{"compound": "tetragonal perovskite strontium zirconium oxide", "method": "PBE", "lattice parameter a [Å]": 5.809, "c-axis length [Å]": 8.402, "ρ [g/cm^3]": 5.314, "average nearest-neighbor distance [Å]": 2.209, "mean interatomic distance between zirconium and its 6 nearest neighbouring atoms [Å]": 2.107, "expt.": "a = 5.85, c = 8.295 Å (tetragonal, high-temperature form, above 900 C), density 5.3 g/cm³ (tetragonal perovskite, 1173 K, theoretical density)"}